Q: What does GGA-PBEsol give for an O<sub>i</sub> center in titanium mononitride (ground-state configuration along the migration path) (remark: not checked against measurements)?
A: The elastic dipole P, with P<sub>ij</sub> = P δ<sub>ij</sub> (positive for expansion of the host) is 21.0 eV.

Task: estimate the PBE0-D3(BJ)//ωB97X-D3(BJ) result for the gas-phase dissociative electron attachment e⁻ + AlCl(NH3) → Al(NH3) + Cl⁻ (remark: not checked against measurements; a structure keeps a stray imaginary mode).
Answer: thermodynamic threshold (T = 0 K) 1.52 eV

Q: What does r2SCAN+rVV10 give for a free-standing (100) film of 6 cation layers cut from monoclinic (P21/c) ZrO2 (with 1 × (O replaced by 2 Cl) on each face per 28 Å² cell) (remark: not checked against measurements)?
A: The interlayer relaxation between cation layers 1 and 2 relative to the bulk (numbered from the surface, averaged over both faces) is 1.3 %, the interlayer relaxation between cation layers 2 and 3 relative to the bulk (numbered from the surface, averaged over both faces) is 0.1 % and the interlayer relaxation between cation layers 3 and 4 relative to the bulk (numbered from the surface, averaged over both faces) is 0.2 %.

Task: estimate the r2SCAN+rVV10 result for one Ne atom in a-SiO<sub>2</sub> with OH:Si = 1:6 (Si<sub>36</sub>O<sub>75</sub>H<sub>6</sub> cell) (saddle-point configuration at one amorphous cell's Si12O12 ring bottleneck, nearest atom 2.45 Å from the center in the gas-free matrix, minimum penetrant–matrix distance Ne–O 2.58 Å) (remark: the glass is a bond-switching model).
Answer: rigid-host harmonic ω<sub>max</sub> of the guest 210 1/cm and 2nd highest harmonic frequency from the guest-only partial Hessian 100 1/cm

Q: What does r2SCAN+rVV10 give for the reaction aniline → NHPh* + H* (dissociative adsorption) on bare Cu(111) (0.88 nm² cell) (remark: this method missed its lab check on barriers)?
A: The activation barrier relative to the adsorbed state is 1.25 eV, the transition state energy with respect to the isolated reactants is 0.07 eV, the reverse activation energy is 0.69 eV and the overall reaction barrier, maximum energy rise from any state to a subsequent state is 1.25 eV.

Task: estimate the HSE06 result for the P21/c monoclinic phase of HfO<sub>2</sub> with Ga dopants on 12.5% of cation sites and Nb co-dopants on 12.5% (relaxed lattice parameters and positions (zero stress), one Hf<sub>24</sub>Ga<sub>4</sub>Nb<sub>4</sub>O<sub>64</sub> SQS, no configurational averaging) (remark: not checked against measurements).
Answer: mean high-frequency relative permittivity 4.42

Q: What does r2SCAN with semicore states give for an In atom (bonded to 5 O at 2.06 to 2.35 Å) in amorphous In-Ga-Zn oxide (In:Ga:Zn = 3:1:1) (defect-free, quenched sample 2) (remark: such values missed their lab check, which had only other elements; a learned potential made the glass)?
A: The ¹¹⁵In C_Q is -283 MHz.

Task: estimate the r²SCAN result for interstitial boron impurity at the Σ5 (210)[001] symmetric tilt grain boundary of CsCl-type RuAl (Γ = 1/1.19 atoms/nm²) (remark: not checked against measurements).
Answer: lowest segregation energy relative to an interstitial site in bulk RuAl (negative = favored) -1.20 eV